Simulation summary

| crystal | case | functional | remark | out-of-plane IR intensity per cell [km/mol] |
|---|---|---|---|---|
| α-cristobalite SiO2(101) slab bearing 4.9 single silanols (≡Si-OH) per square nanometer of surface | band of the O-H stretch of OH bonded to Hf (the 2nd highest in wavenumber of 3 such; one mode per cell) at the reacting site before the step Hf-O-H* + Hf(NMe2)4 → Hf-O-Hf(NMe2)3* + HNMe2 (earlier: HfCl4 binds at O-H and loses Cl as HCl, then H2O replaces the grafted group's Cl with OH, releasing HCl (three times)), 1.6 nm² supercell | PBEsol | not checked against measurements | 1.2 |